Simulation summary

## low-density non-crystalline InGaZnO₄ (mass density 5.24 g/cm³), O atom (neighbours Zn at 1.95 Å (which has 4 O), In at 2.05 Å (5 O), In at 2.07 Å (5 O)), defect-free quenched configuration #1
LAK ΔSCF on r2SCAN geometries results
remark: not checked against measurements; a learned potential made the glass
core-level O 1s binding-energy shift (relative to its element's mean in the defect-free film): -0.55 eV